Simulation summary

Formula  Space group  Method  Small-sphere absorption in water over the 400–700 nm range [μm²/μm³]  Small-sphere absorption in water over the 700–1350 nm range [μm²/μm³]
YPdCu4  P-6m2, #187  r²SCAN  23  4.8
cubic Laves phase YCo2  -  r²SCAN  14  3.9
PtInSb  P4/nmm, #129  r²SCAN  15  6.1
Y2ScAg6  C2/m, #12  r²SCAN  22  6.9
Sc5NiAu4  P4/mmm, #123  r²SCAN  25  9.7
Y2AlSn2  P4/mbm  r²SCAN  12  4.5
ZnInAl  Pm, #6  r²SCAN  6.2  2.3
Ni4IrPd  P4/mmm, #123  r²SCAN  13  2.6
LaNi6Cu6  Immm, #71  r²SCAN  16  5.1
La2GaP  Cmcm, #63  r2SCAN+rVV10  15  6.6
MgRuSi  Pnma, #62  r²SCAN  17  4.9
CuZnGa  Pnma, #62  r²SCAN  12  3.1
YReB4  Pbam, #55  r²SCAN  12  5.0
Mg5Pd3Zn  P63/mcm, #193  r²SCAN  22  2.5
Fe2RhPt  P4/mmm, #123  r²SCAN  8.0  2.7
Ti4Co5Ni  P4/mmm, #123  r²SCAN  8.1  4.7